{"compound": "hydroxylated h-La2O3(0001) with 10.0 OH nm⁻²", "system": "surface O atom (bonded to 2 H and 2 La; donating 2 H bonds to O; 0.2 Å above the adsorbate-free surface's top heavy atom) beside reacted SiH2I2 (split into H2ISi (on O) and I (on La)), surface coverage 0.83 nm⁻²", "method": "r2SCAN+rVV10", "remark": "one of several forms of this termination; the surface is metastable, as it has a lower form; other products may be lower", "length of the shortest oxygen–hydrogen bond [angstrom]": 0.97, "maximum bond distance r_max(O–H) [angstrom]": 1.02, "length of the shortest oxygen–lanthanum bond [angstrom]": 2.58, "maximum bond distance r_max(O–La) [angstrom]": 3.00, "shortest H···O distance as hydrogen-bond donor [angstrom]": 1.53}